Simulation summary

monoclinic HfO2 (space group P21/c), Y on Hf's site next to interstitial H, charge +1, spin 1/2, about C1 symmetry, nucleus: Y with 7 O at 2.16 to 2.39 Å, part of the defect, 2.39 Å from the atom with the most spin; HSE06 (remark: the isotropic part lacks core polarization); isotropic ⁸⁹Y hyperfine coupling a 2.63 MHz; axial ⁸⁹Y hyperfine coupling b (A∥ = a + 2b) -0.09 MHz
Zn_4 on the (101) surface of α-cristobalite SiO2 bearing 4.9 F atoms per nm², unreacted with the surface; HSE06+D3(BJ)//r2SCAN+rVV10 (remark: the same calculation in r2SCAN+rVV10 missed its lab check; the flat form may be barely stable, or a saddle; the flat form isn't level); energy of the heaped or upright form less the flat-lying form -0.34 eV